Simulation summary

With r2SCANh, we obtain for LaTiN2F (Cc) a cell volume per atom of 13.0 A^3/atom.

With r2SCAN+U+rVV10, we obtain for V2MoCl6 (C2/c) a cell volume per atom of 23.2 A^3/atom.